First-principles data

Zn3S2Se (11-20) surface in R3m, 3.9 Å film | PBEsol | calculated energy band gap: 2.94 eV
LaNi2Ge2 in I4/mmm | AM05 | ΔH_f: -0.69 eV atom⁻¹
Ru2Al3, (001)-oriented film, about 14 Å thick | PBEsol | lattice parameter a: 3.071 Å | avg. NN distance r_NN: 2.518 Å | vertical height h between the lowest and highest atoms: 12.51 Å
calcite calcium carbonate, neutral calcium-site vacancy, 40-atom cell | LDA | M_tot per cell: 1.986 μ_B | largest atomic spin magnetic moment: 0.127 μ_B
CsTlClI (110) surface in P4mm, 10.5 Å film | PBE | avg. NN distance r_NN: 3.213 Å | height difference between the highest and lowest nuclei in the film: 7.042 Å | minimum distance between any two atoms: 2.894 Å
HfMo2Si6 (001) surface in C222, 19.5 Å film | r2SCAN | avg. NN distance r_NN: 2.533 Å | height difference between the highest and lowest nuclei in the film: 17.54 Å | minimum distance between any two atoms: 2.456 Å
copper indium oxide (11-20) surface in P3m1, 5.1 Å film | revPBE | IP: 4.51 eV
In2GaAlP4 (010) surface in Cm, 6.0 Å film | PBEsol | surface energy σ: 0.84 J/m^2